Computed values

1. amorphous InGaZnO4 of low density (5.24 g/cm³), O atom (bonded to 1 In, 1 Ga and 1 Zn; 2.75 Å from the defect) at interstitial H (charge +1; as a hydroxyl; nearest metals Zn at 2.4 Å, Zn at 2.4 Å, Zn at 2.7 Å, In at 2.8 Å and Ga at 2.9 Å): HSE06 on r²SCAN geometries (remark: such values missed their lab check; a learned potential made the glass; includes a lasting rearrangement of the glass) quadrupole coupling C_Q of ¹⁷O 5.39 MHz
2. gallium zinc oxide (amorphous, 5 Ga per 1 Zn), Ga atom (bonded to 5 O; 3.80 Å from the defect) at interstitial H (charge -1; as H on metal; nearest metals Ga at 1.7 Å, Ga at 1.9 Å, Ga at 2.7 Å, Ga at 3.3 Å and Ga at 3.4 Å): LAK on r²SCAN geometries (remark: such values missed their lab check; a learned potential made the glass; usually not the lowest form at this charge) quadrupole coupling C_Q of ⁷¹Ga -23.6 MHz
3. Al–N(CH₃)₂ bond cleavage in Al(N(CH₃)₂)(Cp)*, giving Al(Cp)* and N(CH₃)₂*, on Al-terminated Ni₂Al₃(101̄1): harmonic transition-state theory on RPBE//rev-vdW-DF2 log10 of the forward rate constant in s⁻¹ (200 °C) 11.4, log10 of the forward rate constant in s⁻¹ (300 °C) 12.0, log10 of the forward rate constant in s⁻¹ (400 °C) 12.4, log10 of the backward rate constant in s⁻¹ (300 °C, per site at unit coverages) 4.5
4. Al(CH₃)₂ adsorbed on the Al-terminated Al₃Ti(110) surface precovered with 17.1 Al atoms/nm², cell cross-section 1.4 nm^2: rev-vdW-DF2 shortest bond from adsorbate Al to surface Al 2.87 Å, Al-C bond length within the adsorbate 2.00 Å, C-H bond length within the adsorbate 1.10 Å
5. aminated monoclinic HfO2(001), with 3.8 bridging NH2 and 3.8 bridging OH per nm², surface O atom (bonded to 2 Hf, and to Mo of the adsorbate; accepting an H bond from O; 0.3 Å below the adsorbate-free surface's top heavy atom) beside the adsorbed product of the step N-H* + MoO2Cl2 → N-MoO2Cl* + HCl, coverage 0.95 per nm²: r²SCAN ΔSCF on r²SCAN+rVV10 geometries (remark: its lab check passed, but had no case like this; the surface is metastable, as it has a lower form; the product may have lower forms) core-level O 1s binding energy (from the vacuum level of the adsorbate-free surface, calibrated to one measured line) 534.82 eV, core-level O 1s binding-energy shift (relative to the substrate's own line) 0.11 eV, initial-state part of the O 1s shift (relative to the substrate's own line) 0.14 eV, final-state (screening) part of the O 1s shift (relative to the substrate's own line) -0.03 eV
6. ferroelectric lithium niobate (R3c, no. 161), fluorine interstitial (Fᵢ), Δμ_i = 0 for all elements, relative to the elemental phases: r²SCAN with HSE06 band edges (remark: a lower state may be missing; not checked against measurements) formation energy with Fermi level in mid gap -0.35 eV, most stable charge with Fermi level in mid gap -1 e
7. silicon (Fd3̄m, no. 227), Nb substituting for Si at the interstitial-type Frank partial, Burgers vector 1/3⟨111⟩, line along ⟨110⟩, fault plane (111), core structure: 5/7 ring, with every atom fourfold, one defect per 15.4 Å of line: DFT (r2SCAN) distance from Nb to its nearest atom (at the core, charge 0) 2.44 Å, Löwdin charge of Nb (at the core, charge 0) 0.48 e, Hirshfeld moment of Nb (at the core, charge 0) 0.69 μB, distance of its best site from the core's centre (charge 0) 2.6 Å, excess Voronoi volume of its best site in the clean core (charge 0) 4.7 %
8. amorphous indium gallium zinc oxide with an atomic ratio of In:Ga:Zn = 2:1:1, Zn atom (neighbours O at 1.94, 2.06 and 2.13 Å; H at 1.61 Å; nearest metal Zn at 2.83 Å; 1.61 Å from the defect) at an O vacancy with one H 2.1 Å away (charge -1; as H on metal; the missing O was bonded to 2 Ga and 1 Zn; the metals nearest to the vacant site are Ga at 1.6 Å, Zn at 1.9 Å, Ga at 1.9 Å, Ga at 2.7 Å and Zn at 3.4 Å): r²SCAN ΔSCF (remark: not checked against measurements; a learned potential made the glass; it may ionize in a larger cell; metals trap two of the electrons, and in HSE06 such forms are almost never as stable as charge +1; without the cell's charged background, about 0.2 eV higher per unit of positive charge) core-level Zn 2p binding-energy shift (relative to its element's mean in the defect-free film) 0.42 eV
9. hafnon (hafnium silicate), aluminum incorporated on the silicon sublattice complexed with aluminum incorporated on the silicon sublattice (Al_Si–Al_Si), charge -1, spin 1/2, about Cs symmetry, nucleus: Al with 4 O at 1.70 to 1.81 Å, part of the defect, 1.81 Å from the atom with the most spin: DD-PBE0 on HSE06 geometries (remark: this charge is never the stable one; the isotropic part lacks core polarization) isotropic ²⁷Al hyperfine coupling a -21.4 MHz, axial ²⁷Al hyperfine coupling b (A∥ = a + 2b) 1.43 MHz
10. one Sc atom on free-standing monolayer 1H-MoTe2 with one Mo vacancy: RPBE on r²SCAN+rVV10 geometries (remark: not checked against measurements; leaving the opening costs more) barrier to pass through the sheet from its deepest site 4.34 eV
11. SiH₃N(CH₃)₂* → SiH₂N(CH₃)₂* + H* on the Sc/Si-terminated ScSi(010) surface (lattice constants c < a < b): rev-vdW-DF2 (remark: not checked against measurements) reaction energy (each species adsorbed separately) -0.15 eV
12. the reaction NiCp(NO)* → Ni(NO)* + (Cp)* on Ni-terminated δ-Ni2Si(100) (axes b < a < c) precovered with 7.6 H per nm², 1.05 nm² cell: RPBE//rev-vdW-DF2 (remark: the layer rearranges into a higher form than its reference, and a lower one may exist; the barrier may be too high, as the path starts above the reactants' lowest state) activation barrier from the adsorbed reactant 1.89 eV
13. MoP (P-6m2), N trapped at a vacancy of P, N next to 6 Mo, including the vacancy's formation, N taken from NH3 with release of H2, removed P referred to the pure element: r²SCAN+rVV10 on rescaled r²SCAN geometries (remark: not checked against measurements) solution energy (without zero-point energy) 3.05 eV, solution energy (with zero-point energy from r2SCAN) 2.58 eV
14. loss of one H atom from adsorbed CH₂C to the surface, forming CHC* and H*, on Al-terminated NiAl(100): optB88-vdW//rev-vdW-DF2 (remark: the same calculation in rev-vdW-DF2 missed its lab check) activation barrier from the adsorbed reactant 0.88 eV
15. ordered Mg₀.₂₅Zn₀.₇₅Se (P4̄3m, no. 215), nickel incorporated on the magnesium sublattice (Ni_Mg), ordered alloy: hybrid DFT (HSE06) (remark: this method missed its lab check) highest stable charge 0.00 e, lowest stable charge -1 e
16. α-cristobalite SiO₂(101) surface with 4.9 single silanol groups per nm², Mg atom (in C5H5MgO3; bonded to C, and to 4 O of the surface) of the adsorbed product of the step O-Mg(C5H5)* + O3 → O-Mg(C5H5O3)* (earlier: MgCp2 binds at O-H and loses Cp as CpH), coverage 0.61 × 10¹⁴ cm⁻²: r²SCAN on r²SCAN+rVV10 geometries (remark: the product may have lower forms) Bader charge of Mg (ground state) 1.66 e, Bader charge of Mg (with the core hole, counting its charge) 2.11 e, adsorbate's gain of Bader electrons with the core hole (which overstates the charge transfer) 0.21
17. formation of [RhH(acac)F] from [Rh(acac)] and HF by gas-phase oxidative addition, acac: acetylacetonate: r²SCAN-D4//ωB97X-D3(BJ) (remark: the same calculation in ωB97M-V missed its lab check on activation energies; a ground state's spin is unsure) activation enthalpy at 298 K (from separated reactants, triplet path) 3.9 kJ/mol
18. transition state of the gas-phase protolysis Pt(CH2CHCH2)2 + CH3C(O)OH → Pt(CH2CHCH2)(CH3C(O)O) + CH3CHCH2, via the spin-singlet route: ωB97X-D3(BJ) Pt-C distance (breaking bond) 2.14 Å, Pt-C Mayer bond order (breaking bond) 0.88, H-O distance (breaking bond) 1.18 Å, H-O Mayer bond order (breaking bond) 0.49, Pt-O distance (forming bond) 2.13 Å, Pt-O Mayer bond order (forming bond) 0.37
19. clean Ru(0001), C atom (bonded to O and Cr; one of 3 alike) of intact adsorbed Cr(CO)6, coverage 0.99 × 10¹⁴ cm⁻²: r²SCAN+rVV10 (remark: at best metastable, as a reacted form is lower) bond length C-O 1.14 Å, bond length C-Cr 1.89 Å, height above the adsorbate-free surface's top heavy atom 3.6 Å
20. SiGe (F-43m) with Zn replacing 1.56% of the Si atoms (3.7×10²⁰ cm⁻³), ordered-alloy model without spin-orbit coupling, periodic arrangement of neutral dopant atoms, undoped bulk r2SCAN cell dimensions: TASK on r²SCAN geometries (remark: not checked against measurements) Fermi level below the valence band edge (undoped host with as many holes in jellium) 0.329 eV
21. [Zn(C₅H₇O₂)₂(H₂O)₂] in aqueous solution, octahedral, singlet, ligand bound by 4 carbonyl O; ligand, in any protonation state: acetylacetonate: B3LYP-D4/C-PCM with 12 explicit outer waters mean bond length from Zn to the ligand's carbonyl O 2.088 Å, mean bond length from Zn to water 2.155 Å, number of hydrogen bonds donated to the outer waters 4, number of hydrogen bonds accepted from the outer waters 6
22. Ti2CN (I41/amd), Cr migration by the vacancy mechanism, an ordered alloy, on Ti's site, paired with a vacancy of Ti: RPBE on r²SCAN geometries magnetic moment of Cr (at the transition state) 1.16 μB
23. CH₃N(CH)CH₂CN(CH)CH₃* dissociation to CH₃N(C)CH₂CN(CH)CH₃* + H* at the (0001) surface of cobalt: r²SCAN+rVV10//rev-vdW-DF2 (remark: not checked against measurements; its magnetic state may differ from rev-vdW-DF2's) reaction energy (each species adsorbed separately) -0.49 eV
24. substitutional Ti at the Σ5(210)[001] symmetric tilt grain boundary in fcc Cu, Ti at one atom per 0.14 nm² of GB, loading along the GB normal at 0 K, no Poisson relaxation, 30-site bicrystal cell, narrowest dimension 3.6 Å, GB separation 12 Å, strain from clean bicrystal length L_0, σ > 0 in tension: RPBE normal stress (at 0% strain) 0.7 GPa, normal stress (at 3% strain) 4.5 GPa, normal stress (at 6% strain) 7.6 GPa, normal stress (at 9% strain) 10.0 GPa, normal stress (at 12% strain) 11.8 GPa, normal stress (at 15% strain) 12.9 GPa
25. a regular Si-O bond near the interface of SiO2 on Si(001), 0.5 Å into the Si from interface 1, total charge 0, reaction: Si-O + H2 → Si-H + H-O: DFT (r2SCAN) (remark: one path at one site in one model; not checked against measurements) energy of the initial state relative to the neutral site alone and H2 in the gas 0.11 eV, energy of the transition state relative to the neutral site alone and H2 in the gas 2.21 eV, energy of the final state relative to the neutral site alone and H2 in the gas 1.12 eV
26. SiH4 adsorbed on Si-terminated C54-TiSi2(111) precovered with 5.9 I per nm², 1.36 nm² cell: rev-vdW-DF2 (remark: this method missed its lab check on clean surfaces; the layer has a lower arrangement that the search missed) adsorption energy (negative if bound) -0.26 eV
27. aluminum nitride, zirconium incorporated on the aluminum sublattice complexed with a vacancy on the nitrogen sublattice (Zr_Al–V_N), charge 0, spin 1, about Cs symmetry, nucleus: N with 4 Al at 1.87 to 1.91 Å, 3.56 Å from the atom with the most spin, mean of 2 alike: hybrid DFT (HSE06) isotropic ¹⁴N hyperfine coupling a 8.99 MHz, axial ¹⁴N hyperfine coupling b (A∥ = a + 2b) 1.38 MHz, net spin on the atom (in its Voronoi cell) 0.060 electrons, net s spin on the atom (in its PAW sphere) 0.006 electrons, net p spin on the atom (in its PAW sphere) 0.034 electrons
28. surface reaction cyclo[CH(O)CHCH₂CH₂CHCH](ads) → cyclo[CH(O)CHCHCH₂CHCH](ads) + H(ads) on Rh(100): harmonic transition-state theory on r²SCAN+rVV10//rev-vdW-DF2 (remark: the same calculation in rev-vdW-DF2 missed its lab check on barriers) log10 of the forward rate constant in s⁻¹ (200 °C) 11.2, log10 of the forward rate constant in s⁻¹ (300 °C) 11.4, log10 of the forward rate constant in s⁻¹ (400 °C) 11.6, log10 of the backward rate constant in s⁻¹ (300 °C, per site at unit coverages) 5.1
29. amorphous indium gallium zinc oxide with an atomic ratio of In:Ga:Zn = 5:1:3, O atom (bonded to 1 In and 2 Zn; to 1 In and 3 Zn without the defect; 3.22 Å from the defect) at an O vacancy with one H 3.8 Å away (charge -1; as H on metal; the missing O was bonded to 1 Ga and 2 Zn; the metals nearest to the vacant site are In at 1.6 Å, In at 1.8 Å, Zn at 1.9 Å, Zn at 3.5 Å and In at 3.6 Å): HSE06 on r²SCAN geometries (remark: such values missed their lab check; a learned potential made the glass; it may ionize in a larger cell; metals trap two of the electrons, and in HSE06 such forms are almost never as stable as charge +1; the sign means little, as η is near 1) quadrupole coupling C_Q of ¹⁷O 4.57 MHz
30. amorphous SiC:H dielectric whose H atomic fraction is 42% (represented by Si₄₀C₄₄H₆₀), reaction Si-CH3 + HBr → Si-Br + CH4 of one molecule with one Si-CH3 bond, at one 1.88 Å bond chosen for a low-lying TS, where the attacked Si has 4 C neighbors and the leaving C has 3 H and 1 Si, at 106°, 108° and 120° to the bond: r²SCAN+rVV10 (remark: not checked against measurements; the glass is a bond-switching model) energy of the molecule beside the bond before it reacts (relative to the free gas and the empty glass) 0.58 eV
31. formation of [La(H₂PO₄)₂(H₂O)₇]⁺ from [La(H₂PO₄)(H₂O)₈]²⁺ and H₂PO₄⁻ with release of H₂O in aqueous solution, ligand, in any protonation state: phosphate: ωB97M-V/SMD//B3LYP-D4 with no outer waters (remark: this method missed its lab check; the method's mean absolute error on like measurements is 9.3 log units) log10 of the binding constant at 25 °C 5.5, standard Gibbs energy of reaction at 25 °C -31.4 kJ/mol
32. indium gallium oxide (amorphous, 3 In per 1 Ga), In atom (with a share of the trapped electrons; neighbours O at 2.11, 2.17 and 2.19 Å; nearest metal In at 2.80 Å; 3.25 Å from the defect) at interstitial H (charge -1; as a hydroxyl; nearest metals In at 2.6 Å, In at 2.6 Å, In at 3.0 Å, In at 3.0 Å and Ga at 3.2 Å): r²SCAN ΔSCF (remark: not checked against measurements; a learned potential made the glass; it may ionize in a larger cell; metals trap two of the electrons, and in HSE06 such forms are almost never as stable as charge +1; includes a lasting rearrangement of the glass; without the cell's charged background, about 0.2 eV higher per unit of positive charge) core-level In 3d binding-energy shift (relative to its element's mean in the defect-free film) -0.46 eV